With LAK on r2SCAN geometries, we obtain for an In atom (bonded to 6 O; to 5 O without the defect; 2.59 Å from the defect) at interstitial H (charge -1; as a hydroxyl; nearest metals Ga at 2.4 Å, In at 2.6 Å, Ga at 2.8 Å, In at 3.0 Å and In at 3.1 Å) in amorphous InGaO_x (In/Ga = 2/1) (remark: such values missed their lab check, which had only other elements; a learned potential made the glass; metals trap two of the electrons, and in HSE06 such forms are almost never as stable as charge +1; the sign means little, as η is near 1) a C_Q(¹¹⁵In) of 171 MHz.
Calculations on an In atom (bonded to 5 O at 2.04 to 2.22 Å) in amorphous InZnO_x (In/Zn = 2/1) (quenched, defect-free, sample ID 8) with HSE06 on r2SCAN geometries (remark: such values missed their lab check, which had only other elements; a learned potential made the glass; the sign means little, as η is near 1) yield a C_Q(¹¹⁵In) of -153 MHz.
Calculations on an In atom (bonded to 5 O; to 6 O without the defect; 2.32 Å from the defect) at an O vacancy (charge 0; the missing O was bonded to 4 In; nearest metals In at 1.9 Å, In at 2.3 Å, In at 2.5 Å, In at 2.7 Å and Zn at 3.1 Å) in amorphous InZnO_x (In/Zn = 5/1) with HSE06 on r2SCAN geometries (remark: such values missed their lab check, which had only other elements; a learned potential made the glass; it may ionize in a larger cell) yield a C_Q(¹¹⁵In) of 223 MHz.